Calculated properties

Crystal  Symmetry  Method  Result
C22H30NiS4  P-1  r²SCAN+rVV10  principal EFG component Vzz at the Ni site -16.5 ×10²¹ V/m²; EFG asymmetry parameter η at the Ni site 0.28; absolute value of the nuclear quadrupole coupling constant of nickel 64.8 MHz; highest ν_NQR(Ni) 32.8 MHz
CsHMnO10P3  C2  HSE06  calculated bandgap energy 2.9 eV